Calculated properties

Nb2V3Fe in R-3m, #166 by DFT (r2SCAN) → bulk modulus 192 GPa
BaRu4B4 in P4_2/n, #86 by DFT (r2SCAN) → bulk modulus 209 GPa
ordered Sc3.5In1.5N in Cmmm, #65 by DFT (r2SCAN) → bulk modulus 97 GPa
LaYNi4Sn2 in P-6m2, #187 by DFT (r2SCAN) → bulk modulus 82 GPa
V6NiSi in Pm-3, #200 by DFT (r2SCAN) → bulk modulus 207 GPa
HfPTe in Immm, #71 by DFT (r2SCAN) → bulk modulus 79 GPa
MnGeO4 in Cmmm, #65 by r2SCAN+U → bulk modulus 251 GPa
Sr2ZrMoO6 in P2_1/c, #14 by r2SCAN+U → bulk modulus 167 GPa
Sr3Sn2O7 in I4/mmm, #139 by DFT (r2SCAN) → bulk modulus 140 GPa
Y2CoIn8 in P4/mmm, #123 by DFT (r2SCAN) → bulk modulus 65 GPa
TlCuPSe3 in P2_1/c, #14 by DFT (r2SCAN) → bulk modulus 23 GPa
Ba3Pd2 in R-3, #148 by DFT (r2SCAN) → bulk modulus 21 GPa
BaBe2Si2O7 in Pnma by DFT (r2SCAN) → bulk modulus 93 GPa
AgIn2Te3 in Imm2, #44 by r2SCAN+rVV10 → bulk modulus 31 GPa
HfTiS4 in C2/m by r2SCAN+rVV10 → bulk modulus 40 GPa
Mg3[BPO4(OH)3]2·6H2O in P-1, #2 by r2SCAN+rVV10 → bulk modulus 57 GPa
YNi2IrB in P4/mmm, #123 by DFT (r2SCAN) → bulk modulus 178 GPa
Ba4InNbO8 in Cmmm, #65 by DFT (r2SCAN) → bulk modulus 110 GPa
Li2PtSb in F-43m, #216 by DFT (r2SCAN) → bulk modulus 89 GPa
V4MoS8 in P6_3/mmc, #194 by DFT (r2SCAN) → bulk modulus 78 GPa
Ga2TeSe2 in I4_1md, #109 by r2SCAN+rVV10 → bulk modulus 28 GPa
ordered Ta0.5Nb2.5W2 in P4/mmm, #123 by DFT (r2SCAN) → bulk modulus 228 GPa
Mg7Bi in Fm-3m, #225 by DFT (r2SCAN) → bulk modulus 42 GPa
Sc2SnS in R3m by DFT (r2SCAN) → bulk modulus 86 GPa
LaGaSi in I4_1md, #109 by DFT (r2SCAN) → bulk modulus 80 GPa
Ti2PtAgAl2 in P-6m2, #187 by DFT (r2SCAN) → bulk modulus 144 GPa
Mg4GaSn5 in P4/mmm, #123 by DFT (r2SCAN) → bulk modulus 50 GPa
Ba2GaBiP in P2_1/m, #11 by r2SCAN+rVV10 → bulk modulus 27 GPa
GaNbO4 in Pnc2 by DFT (r2SCAN) → bulk modulus 200 GPa
MnRuIrSi in F-43m, #216 by DFT (r2SCAN) → bulk modulus 261 GPa
Nb3Mo3Si2 in R32, #155 by DFT (r2SCAN) → bulk modulus 227 GPa
ZrIr2 in I41/amd by DFT (r2SCAN) → bulk modulus 250 GPa